We ran GGA-PBEsol on the (0 1 0) Ag1 Cl6 Cr1 Tl2 surface in C2/m (6.9 Å thick) and found that its conduction band minimum below the vacuum level is 5.17 eV.

We ran EV93 on the (1 0 0) alpha-HoSF surface (3.7 Å thick) and found that its conduction band minimum below the vacuum level is 5.34 eV.

We ran HSE on the (0 1 0) Ag1 Hf1 In1 S3 surface in Cmcm (22.5 Å thick) and found that its conduction band minimum below the vacuum level is 4.21 eV.

When a nanosheet of Bi1 Si1 Te3 is calculated with sX-LDA, the conduction band minimum below the vacuum level is 4.21 eV.

When the (1 0 0) Al1 Ga1 Se4 Sr1 surface in P4/nbm (11.5 Å thick) is calculated with TASK, the conduction band minimum below the vacuum level is 3.27 eV.

When the (11-20) S1 Te1 Zn2 surface in R3m (8.1 Å thick) is calculated with DFT-LDA, the conduction band minimum below the vacuum level is 3.96 eV.

When the neutral Va_N defect in a sheet of N2 O6 Pd1 (36-atom simulation cell) is calculated with SCAN (remark: doubtful), the conduction band minimum below the vacuum level is 5.89 eV.

When the (010) surface of CaBi2O4 in Fdd2 (8.9 Å film) is calculated with HISS+SOC, the conduction band minimum below the vacuum level is 2.55 eV.

We ran PBEsol+U on the (1 0 0) Am1 Cl1 O1 surface in P4/nmm (3.9 Å thick) and found that its conduction band minimum below the vacuum level is 4.10 eV.

We ran HSE12 on the (1 0 0) O3 Sr1 surface in Aea2 (17.6 Å thick) and found that its conduction band minimum below the vacuum level is 0.71 eV.

When the (11-20) surface of MgCdS2 in R3m (10.2 Å film) is calculated with r²SCAN+D3(BJ)-ATM, the conduction band minimum below the vacuum level is 3.64 eV.

We ran GGA-PBEsol on the (010) surface of Cd3SSe2 in Cc (12.7 Å film) and found that its conduction band minimum below the vacuum level is 4.55 eV.

We ran GAM on the (100) surface of HgP2 in Pna21 (19.6 Å film) and found that its conduction band minimum below the vacuum level is 3.34 eV.

We ran DFT-LDA on the (10-10) wurtzite LiBr surface in P63mc (3.6 Å thick) and found that its conduction band minimum below the vacuum level is 2.36 eV.

We ran GAM on the (1 0 0) Br4 Cs2 I2 Sn1 surface in I4/mmm (11.9 Å thick) and found that its conduction band minimum below the vacuum level is 4.88 eV.

When the (0 1 0) Al2 In1 P3 surface in Cc (17.8 Å thick) is calculated with WC, the conduction band minimum below the vacuum level is 4.18 eV.

When the (10-11) surface of MgCu2Se2 in R-3m (10.0 Å film) is calculated with vdW-DF-cx, the conduction band minimum below the vacuum level is 4.56 eV.

We ran rev-vdW-DF2 on the (1 1 0) Ca1 S3 Sn2 surface in I4/mmm (5.7 Å thick) and found that its conduction band minimum below the vacuum level is 2.77 eV.

We ran vdW-DF2 on the (1 0 1) Al2 Se4 Zn1 surface in I-42m (14.6 Å thick) and found that its conduction band minimum below the vacuum level is 4.36 eV.

We ran r²SCAN+D3(BJ) on the (110) surface of Al2SiSe in I-42d (10.1 Å film) and found that its conduction band minimum below the vacuum level is 4.50 eV.

When the (0 0 1) O3 Ru1 Ti1 surface in P21/m (13.4 Å thick) is calculated with r²SCAN, the conduction band minimum below the vacuum level is 4.62 eV.

When the (0 1 0) Bi2 O2 S3 Sr2 surface in C2/m (4.0 Å thick) is calculated with GGA-PBEsol, the conduction band minimum below the vacuum level is 2.66 eV.

When a sheet of W2Mo3Se10 in Cm (2 layers) is calculated with r²SCAN+D3(BJ) (remark: doubtful), the conduction band minimum below the vacuum level is 3.87 eV.

When the (1 0 0) Cd1 Mg2 Se2 Te1 surface in Cmc21 (13.0 Å thick) is calculated with HLE16, the conduction band minimum below the vacuum level is 4.05 eV.